Calculated properties

PBE0-D3(BJ)//ωB97X-D3(BJ) run on gaseous In(MeCp), name: (methylcyclopentadienyl)indium (remark: not checked against measurements; more diffuse functions might bind the anion more; the ion is at best metastable) finished: adiabatic electron affinity = -0.10 eV, anion vertical detachment energy = 0.17 eV
r²SCAN run on orthorhombic NiSi in Pnma, unsupported Ø 0.47 nm nanowire with [001] axial orientation, made, 8 atoms per unit cell, composition Ni4Si4, T = 300 K, transport along the wire axis (remark: not checked against measurements; magnetic here, unlike the bulk, perhaps spuriously) finished: ballistic conductance G_b = 2.00 G₀, ballistic conductance normalised to cross-sectional area = 0.907 ×10¹⁵ S/m², ratio of ballistic conductance per cross-sectional area to that of the bulk = 1.81, conductivity normalised by its bulk value at the same constant τ = 1.47, majority-spin fraction of the ballistic conductance = 50 %
PBEsol on r2SCAN+rVV10 geometries run on polar Pca2_1 Hf0.5Zr0.5O2(001) slab between the (0001) faces of two hafnium electrodes shorted together, single-domain ordered-alloy slab with 8 cation planes, hexagonal close-packed hafnium strained to match it, abrupt contacts, P = 0 for cubic fluorite (remark: the same calculation in HSE06 missed its lab check; the electrode is strained by up to 5.1%) finished: electron barrier height for polarization directed away from the interface = 0.80 eV, φ_Bn at the interface where P points from the film into the electrode = 1.17 eV, Schottky barrier for holes Φ_Bp (P away from the contact) = 3.25 eV, hole barrier height for polarization directed toward the interface = 2.88 eV
r2SCAN+rVV10//rev-vdW-DF2 run on CH3C(O)CHCCHC* + O* -> CH2C(O)CHCCHC* + OH* on Ru (0001) (remark: the same calculation in rev-vdW-DF2 missed its lab check; the barrier may be too low, as DFT didn't follow the whole path) finished: activation energy relative to the separately adsorbed reactants = 1.69 eV
optB88-vdW//rev-vdW-DF2 run on I-covered NiSi2(111) surface with Si termination (atomic I adlayer), 1.15 nm² surface supercell (remark: not checked against measurements) finished: E_f per adsorbate at 6.1 nm⁻² (average, referenced to I2(g)) = -1.23 eV, E_f per adsorbate at 6.9 nm⁻² (average, referenced to I2(g)) = -1.18 eV, E_f per adsorbate at 7.8 nm⁻² (average, referenced to I2(g)) = -1.16 eV
HSE06 ΔSCF run on monoclinic HfO2(001) slab supported on non-crystalline SiO2, O atom (bonded to 1 Si at 1.63 Å and 1 Hf at 1.99 Å with an angle of 103°; 2.2 Å from the defect's centre; 0.5 Å into the amorphous SiO2 from the interface) at interstitial H (charge -1; 1.3 Å into the amorphous SiO2 from the interface) in a stack (remark: atoms' shifts narrowly missed their lab check; one small model of the interface; includes this model's interface dipole; not converged with the cell's size) finished: O 1s XPS peak shift on the binding-energy scale, measured from the mean position inside the defect-free monoclinic-phase HfO2 = -1.06 eV
RPBE on r2SCAN+rVV10 geometries run on one Cr atom on free-standing pristine graphene, at 4% biaxial tension (remark: not checked against measurements; assumes that the spin changes freely) finished: energy barrier for passing through the monolayer from the landing site = 6.40 eV
HSE06 on r2SCAN geometries run on amorphous multicomponent oxide with In, Ga and Zn cations in a mole ratio of 4:2:3, O atom (bonded to 4 In; 3.71 Å from the defect) at an O vacancy (charge 0; the missing O was bonded to 1 In and 2 Ga; nearest metals Ga at 1.5 Å, In at 1.7 Å, Ga at 2.9 Å, In at 3.0 Å and Zn at 3.2 Å) (remark: such values missed their lab check; a learned potential made the glass) finished: C_Q (e²qQ/h) of ¹⁷O = -2.48 MHz
r2SCAN molecular dynamics run on WS2, primary knock-on sulfur atom, 2H polytype, bonded to 3 W, 150-atom cell at 0 K, at r2SCAN+rVV10's lattice, kicked about 3° off the line of one of its bonds, towards that neighbour, 3° from pointing at a bonded neighbour, 47° from the c axis, on a line that passes 0.1 Å from the W atom 2.4 Å ahead, one trajectory after a recoil of 17.2 eV finished: number of sulfur vacancies remaining = 1, number of tungsten vacancies remaining = 0.00, number of displaced atoms remaining (interstitial, off-site or antisite) = 1, number of same-species replacements = 0.00, final PKA displacement = 5.2 angstrom
DD-PBE0 on r2SCAN geometries run on interstitial Tl atom in OSG (SiCOH) with two methyl groups per three Si atoms, in charge state +1, mean value across supercells (remark: not checked against measurements; the glass is a bond-switching model) finished: effective migration barrier over 10 Å, measured from the lowest site = 0.81 eV
RPBE//rev-vdW-DF2 run on *MoOF2 → *MoOF + *F over Mo(110) (remark: this method puts whole depositions too far uphill) finished: reaction energy for separately adsorbed reactants and products = -0.27 eV
r²SCAN run on defect complex of Al_Zn and H near the interface of amorphous HfO2 on amorphous InGaZn4O7, 6.8 Å into the a-InGaZn4O7 from interface 1 (remark: one site in one model; not checked against measurements) finished: binding energy of H relative to a free H atom (positive if bound), Fermi level at the VBM of amorphous InGaZn4O7 = 3.86 eV, binding energy with respect to atomic H (positive = exothermic binding) at E_F = E_V + E_g/2 of amorphous InGaZn4O7 = 3.20 eV, binding energy of H relative to a free H atom (positive if bound), Fermi level at the CBM of amorphous InGaZn4O7 = 2.54 eV
RPA+rSE@PBEsol//r2SCAN+rVV10 run on SiCl4 adsorbed on amorphous SiO2 (F: 4.1 nm⁻²), coverage 0.69 × 10¹⁴ cm⁻², molecular state (remark: not checked against measurements; one small patch, and a learned potential made the glass; the surface is metastable, as it has a lower form) finished: E_slab+ads − E_slab − E_ads,free = -0.45 eV
r²SCAN run on (110)-oriented cubic RuAl surface in Pm-3m, 16.9 Å slab model cleaved across an interlayer gap of 2.11 Å, relaxed with (1×1) periodicity, each face ending in Ru and Al, Al atom 2.10 Å deeper than the atom nearest the vacuum (remark: r2SCAN probably overstates the clean faces' magnetism) finished: vertical shift from the bulk lattice site (positive towards the vacuum) = -0.01 angstrom, in-plane displacement from the bulk position = 0.00 angstrom, q_Bader = 2.07 e, d_min(Al-Ru) = 2.579 angstrom, atomic moment μ_at = 0.01 μB
r2SCAN ΔSCF on r2SCAN+rVV10 geometries run on bare α-Al2O3(1-102), surface Al atom (bonded to 6 O; 1.7 Å below the surface's top heavy atom; one of 10 alike) (remark: its calibration, in a metal, may not carry over) finished: Al 2p3/2 core-electron binding energy (CEBE) relative to vacuum after calibration to a single measured line = 79.37 eV
r2SCAN+rVV10//rev-vdW-DF2 run on the reaction Rh(cyclo[C(CH2)CHCHCHCH])(chd)* → Rh(chd)* + cyclo[C(CH2)CHCHCHCH]* on Rh(111), chd: 1,3-cyclohexadiene (remark: the same calculation in rev-vdW-DF2 missed its lab check; no saddle, as the path falls straight to the products; the slab's lower magnetic state isn't used) finished: barrier along the proposed path, relative to the adsorbed reactant = 0.20 eV
PBEsol ΔSCF on r2SCAN+rVV10 geometries run on β-Si3N4(0001) with 6.0 NH2 and 6.0 NH per nm², C atom (bonded to 3 H and Al; one of 2 alike) of intact adsorbed AlHMe2, coverage 0.67 per nm² (remark: its lab check passed, but had no case like this) finished: carbon 1s ionisation energy referred to the adsorbate-free surface's vacuum level after calibration against a single measured line = 287.22 eV
LAK on r2SCAN geometries run on amorphous multicomponent oxide with In, Ga and Zn cations in a mole ratio of 1:1:2, O atom (bonded to 1 Ga and 2 Zn at 1.84 to 1.94 Å) (the lower in coupling of 2 such), pristine structure from quench run 6 (remark: such values missed their lab check; a learned potential made the glass; the sign means little, as η is near 1) finished: C_Q (e²qQ/h) of ¹⁷O = 4.14 MHz
r²SCAN run on InGaZnO4 with an amorphous structure, O atom (bonded to 2 In, 1 Ga and 1 Zn at 1.84 to 2.27 Å), pristine structure from quench run 4 (remark: such values missed their lab check; a learned potential made the glass) finished: C_Q (e²qQ/h) of ¹⁷O = -2.86 MHz, electric-field-gradient (EFG) asymmetry η = 0.26
r2SCAN+rVV10 run on wurtzite Al0.75Sc0.25N with Hf on 6.25% of the cation sites and compensating vacancies on 2.08% of the cation sites, (0001) film at -3% biaxial strain, one quasi-random Al32Sc12Hf3N48 cell finished: mean Born effective charge of aluminum at right angles to the c axis = 2.63 e, mean Born dynamical charge of Al along [0001] or [001] (c axis) = 2.72 e, mean Born effective charge of scandium at right angles to the c axis = 3.05 e, mean Born dynamical charge of Sc along [0001] or [001] (c axis) = 3.27 e, mean Born effective charge of hafnium at right angles to the c axis = 3.68 e, mean Born dynamical charge of Hf along [0001] or [001] (c axis) = 4.50 e
scalar-relativistic ωB97M-V run on strontium–iridium neutral-atom pair in isolation, lowest potential curve found, separated-atom asymptote set to zero (remark: not checked against measurements) finished: interaction energy ΔE_int at 0.35 Å = 9906.7 eV, interaction energy ΔE_int at 0.4 Å = 6818.7 eV, interaction energy ΔE_int at 0.45 Å = 4795.8 eV, interaction energy ΔE_int at 0.5 Å = 3397.1 eV, interaction energy ΔE_int at 0.6 Å = 1804.2 eV, interaction energy ΔE_int at 0.7 Å = 1038.6 eV
ωB97M(2)//PBE0-D3(BJ) run on the gas-phase reaction SnMe3(NMe2) → SnMe2(NMe2) + Me finished: ΔH_diss(298 K) of the bond = 282.4 kJ mol⁻¹
rev-vdW-DF2//r2SCAN+rVV10 run on Si(111), with one H on each top Si atom, after adsorbing 1.7 HCl per nm², reaction HCl(g) → HCl(surface, split or whole), 1.15 nm² cell (remark: r2SCAN+rVV10 missed its lab check on metals; a rebuilt layer, which a real surface needn't reach) finished: ΔE_r averaged over coverage from 0 to this value = -0.35 eV, mean energy of reaction for raising the coverage from 0.9 per nm² to this value = -0.38 eV
ωB97M-V/C-PCM//B3LYP-D4 run on the aqueous cleavage of the Si-N bond of Si(OH)3-NH2 (a cluster model of silicon nitride) by acid hydrolysis with H3O⁺, 2 further explicit waters, etchant at 1 mol/L, associative path (remark: this method missed its lab check) finished: Gibbs free energy of the reactant complex relative to the separated reactants at 25 °C = -30.7 kJ mol⁻¹, Gibbs free energy of the first transition state (Si-O bond formation) relative to the separated reactants at 25 °C = -27.5 kJ mol⁻¹, free energy of the adduct intermediate relative to the isolated reactants at 25 °C = -36.7 kJ mol⁻¹, ΔG(TS2, Si–N cleavage + 4 H transfers) vs. separated reactants at 25 °C = -1.2 kJ mol⁻¹, free energy of the product complex with respect to the isolated reactants at 25 °C = -98.4 kJ mol⁻¹
DD-RSH-CAM run on 4H-SiC, boron interstitial defect (remark: a lower state may be missing; this method missed its lab check on levels) finished: ZPL energy for electron capture by the +2 charge state = 1.77 eV, reorganization energy for electron capture by the q = +2 defect = 0.45 eV, average vibrational quantum for electron capture by a centre of charge +2 = 71 meV, S (Huang–Rhys, lower bound) for e⁻ capture at q = +2 = 6.4, classical electron capture barrier ΔE_b (initial charge +2) = 0.96 eV, PL band maximum ħω_max for radiative capture of a CBM electron in charge state +2 = 1.32 eV
LAK + Boltzmann transport with a constant mean free path run on hexagonal Zr5Sn3N in P63/mcm, structure optimized with r2SCAN (remark: the same calculation in r2SCAN missed its lab check) finished: Hall carrier concentration n_H at 295 K (from the magnitude of the mean R_H) = 0.911 ×10²² cm⁻³, Hall mobility at 295 K divided by the mean free path in nm = 2.65 cm²/Vs
TASK run on a-In-Nb-O with an In:Nb atomic ratio of 5:1 (remark: a learned potential made the glass; not checked against measurements) finished: average effective mass of electrons = 0.373 m_0
r²SCAN run on Si at the coincidence interface of Mo(110) with Ti(0001), one solute atom per 1.05 nm², matched at 15:14 surface cells, rotated by 0.4°, Ti strained by 1.4% and -0.6% (remark: not checked against measurements; an idealized interface, with no sites tried inside the Ti; the partner has distorted; the host has moments that may be an artifact) finished: solute free-surface segregation energy, Mo fracture surface vs bulk Mo substitutional site (negative if favourable) = -1.15 eV
r²SCAN run on single Mg impurity in OSG (SiCOH) with a CH3/Si ratio of 1, charge state q = +1, lowest-energy site per supercell, averaged over supercells (remark: this method missed its lab check; the glass is a bond-switching model) finished: minimum interatomic distance to Mg = 2.11 angstrom
LAK + Landauer transport run on the Σ5 (310)[001] symmetric tilt grain boundary in CsCl-type NiAl (remark: the same calculation in r2SCAN missed its lab check on pure metals' clean boundaries) finished: specific resistance (resistance × area) = 0.594 fΩ m², R̄ = 37.2 %, Landauer–Büttiker conductance per unit area = 0.6264 ×10¹⁵ S/m²
rev-vdW-DF2//r2SCAN+rVV10 run on bulk ZrO2 in P21/c, etch reaction ZrO2(s) + 4 Hhfac(g) → Zr(hfac)4(g) + 2 H2O(g) (remark: only r2SCAN+rVV10 has a lab check's verdict) finished: ΔE_overall per atom removed = -0.59 eV
r2SCAN+rVV10 run on calcium-doped HfO2 in the polar Pca2_1 phase, Ca on 3.12% of cation sites with compensating V_O on 1.56% of O sites, (111) film, +3% biaxial strain, one Hf31CaO63 SQS, lowest-barrier unconstrained switching path found, 32 f.u. (remark: not checked against measurements) finished: barrier height for polarization switching = 18.5 meV per formula unit